First-principles data

With rev-vdW-DF2, we obtain for the band of the Hf-O stretch of OH bonded to two Hf (mixed with the bend of OH bonded to two Hf; one mode per cell) at the reacting site after the step O-H* + O-Hf(OH)3* → (O)2Hf(OH)2* + H2O (earlier: HfCl4 binds at O-H and loses Cl as HCl, then H2O replaces the grafted group's Cl with OH, releasing HCl (three times)) on OH-covered monoclinic HfO2(-111) (2.3 terminal OH nm⁻², 2.3 bridging OH nm⁻²) (1.3 nm² cell) (remark: the product may have lower forms) a mean length of the stretching bonds of 2.053 Å.

Calculations on the band of the Al-O stretch of O bonded to Al and Mo (mixed with the Mo-O stretch of O bonded to Al and Mo; one mode per cell) at the reacting site after the step MoO2Cl2 → MoO2Cl* + Cl* on bare (10-10) facet of AlN (0.9 nm² cell) with r2SCAN+rVV10 (remark: the product may have lower forms) yield a mean length of the stretching bonds of 1.758 Å, a Cartesian force constant between the bond's two atoms (along the bond) of 14.5 eV/Å² and a share of the named motion in the band of 51 %.

Calculations on the band of the Si-H stretch of SiH bonded to three Si (one mode per cell) beside the reacting site before the step H2O(g) → OH* + H* (at the two atoms of one dimer (bare Si and bare Ge)) on otherwise H-covered Si(001)-2×1 (2.4 nm² cell) with PBEsol yield a mean length of the stretching bonds of 1.506 Å.

With rev-vdW-DF2, we obtain for the band of the Ge-N stretch of N bonded to two C and Ge (one mode per cell) at the reacting site after the step Hf(NMe2)4 → Hf(NMe2)3* + NMe2* on clean (100) face of germanium with p(2×2)-ordered buckled dimers (1.3 nm² cell) (remark: the product may have lower forms) a mean length of the stretching bonds of 1.900 Å.

With r2SCAN+rVV10, we obtain for the band of the antisymmetric W-F stretch of F bonded to Ru and W (the lower in wavenumber of 2 such; one mode per cell) at the reacting site before the step WF5* → WF4* + F* (earlier: WF6 dissociates at its bond to F) on Ru(0001) (clean) (1.0 nm² cell) a mean length of the stretching bonds of 2.016 Å and a Cartesian force constant between the bond's two atoms (along the bond) of 8.3 eV/Å².

Calculations on the band of the O-H stretch of OH bonded to Hf and two Zr (one mode per cell) at the reacting site after the step O-H* + O-HfCl3* → (O)2HfCl2* + HCl (earlier: HfCl4 binds at O-H and loses Cl as HCl) on hydroxylated (-111) surface of monoclinic ZrO2 with 4.5 bridging OH groups per nm² (1.3 nm² cell) with PBEsol (remark: the product may have lower forms) yield a mean length of the stretching bonds of 0.978 Å.

With rev-vdW-DF2, we obtain for the band of the N-H stretch of hydrogen-bonded NH2 bonded to Ga (one mode per cell) at the reacting site after the step N-H* + SiMe3(NMe2) → N-SiMe3* + HNMe2 on GaN(10-10) with all Ga on-top sites singly occupied by NH2 and all N on-top sites by H (1.0 nm² cell) (remark: the product may have lower forms) a mean length of the stretching bonds of 1.031 Å.

Calculations on the band of the antisymmetric C-H stretch of CH3 bonded to Si (4 modes per cell) at the reacting site after the step O-H* + SiMe3(NEt2) → O-SiMe2(NEt2)* + CH4 on amorphous SiO2 surface carrying 4.1 × 10¹⁴ OH/cm² (1.5 nm² cell) with r2SCAN+rVV10 (remark: one small patch, and a learned potential made the glass; the product may have lower forms) yield a mean length of the stretching bonds of 1.093 Å and a Cartesian force constant between the bond's two atoms (along the bond) of 30.2 eV/Å².

With PBEsol, we obtain for the band of the O-H stretch of hydrogen-bonded OH bonded to two La (one mode per cell) at the reacting site before the step O-H* + MoO2Cl2 → O-MoO2Cl* + HCl on hydroxylated hexagonal La2O3(0001) at a coverage of 10.0 OH per nm² (1.2 nm² cell) (remark: one of several forms of this termination) a mean length of the stretching bonds of 0.985 Å.

With rev-vdW-DF2, we obtain for the band of the W-F stretch of F bonded to W (mixed with the W-O stretch of OH bonded to Ga and W; skeletal bend at W bonded to five F and two O; the 3rd highest in wavenumber of 3 such; one mode per cell) at the reacting site before the step O-WF5* + H2O → O-WF4(OH)* + HF (earlier: WF6 binds at O-H and loses F as HF) on amorphous InGaZnO4 surface carrying 6.9 × 10¹⁴ OH/cm² (1.2 nm² cell) (remark: one small patch, and a learned potential made the glass) a mean length of the stretching bonds of 1.932 Å.

Calculations on the band of the C-H stretch of CH3 bonded to N (the higher in wavenumber of 2 such; 2 modes per cell) at the reacting site before the step NMe2* → NMe* + CH3* (earlier: NMe2 is adsorbed alone) on bare Mo(110) (1.1 nm² cell) with PBEsol yield a mean length of the stretching bonds of 1.110 Å.

Calculations on the band of the N-H stretch of weakly hydrogen-bonded NH bonded to two Si (one mode per cell) at the reacting site after the step O-H* + HfCl4 → O-HfCl3* + HCl on β-Si3N4(0001) with 6.0 OH and 6.0 NH per nm² (1.5 nm² cell) with rev-vdW-DF2 (remark: the product may have lower forms) yield a mean length of the stretching bonds of 1.026 Å.

With rev-vdW-DF2, we obtain for the band of the antisymmetric C-H stretch of CH2 bonded to C and Ru (2 modes per cell) at the reacting site after the step Ru(dmbd)(CO)3 → Ru(dmbd)(CO)2* + CO (dmbd = 2,3-dimethylbutadiene) on hydroxylated (0001) surface of α-Al2O3 at a bridging OH coverage of 15.3 nm⁻² (1.4 nm² cell) (remark: the product may have lower forms) a mean length of the stretching bonds of 1.097 Å.

Calculations on the band of the S-H stretch of weakly hydrogen-bonded SH bonded to three Zn (2 modes per cell) on zinc-blende ZnS(110), with one H2S for each top Zn, a third of them split into SH and H (1.2 nm² cell) with r2SCAN+rVV10 yield a mean length of the stretching bonds of 1.350 Å, a Cartesian force constant between the bond's two atoms (along the bond) of 23.5 eV/Å² and a hydrogen-bond length from H to S of 2.72 Å.

With r2SCAN+rVV10, we obtain for the band of the antisymmetric Si-C stretch of CH3 bonded to Si (mixed with the rock of CH3 bonded to Si; 2 modes per cell) at the reacting site after the step Si-H* + SiMe3(NMe2) → Si-SiMe3* + HNMe2 on Si0.5Ge0.5(100)-(2×1), with one H on each dimer atom (1.2 nm² cell) (remark: one random arrangement of the alloy; the product may have lower forms) a mean length of the stretching bonds of 1.873 Å, a Cartesian force constant between the bond's two atoms (along the bond) of 14.1 eV/Å² and a share of the named motion in the band of 53 %.

Calculations on the band of the symmetric N-H stretch of NH2 bonded to two Ir (2 modes per cell) at the reacting site after the step N2H4 → NH2* + NH2* (N2H4 dissociates at its N-N bond) on Ir(111) (clean) (1.0 nm² cell) with PBEsol (remark: the product may have lower forms) yield a mean length of the stretching bonds of 1.027 Å.

Calculations on the band of the C-H stretch of CH3 bonded to N (mixed with the antisymmetric C-H stretch of CH3 bonded to N; the 2nd highest in wavenumber of 3 such; 5 modes per cell) at the reacting site after the step O-H* + Hf(NMe2)4 → O-Hf(NMe2)3* + HNMe2 on hydroxylated MgO(111), with 13.1 bridging OH per nm² (0.9 nm² cell) with rev-vdW-DF2 (remark: the product may have lower forms) yield a mean length of the stretching bonds of 1.113 Å.

Calculations on the band of the symmetric Rh-Ti stretch of Ti bonded to two Cl and four Rh (mixed with the symmetric Ti-Cl stretch of Cl bonded to Rh and Ti; one mode per cell) at the reacting site after the step TiCl3* → TiCl2* + Cl* (earlier: TiCl4 dissociates at its bond to Cl) on bare Rh(111) (1.0 nm² cell) with r2SCAN+rVV10 (remark: the product may have lower forms) yield a mean length of the stretching bonds of 2.339 Å, a Cartesian force constant between the bond's two atoms (along the bond) of 5.7 eV/Å² and a share of the named motion in the band of 45 %.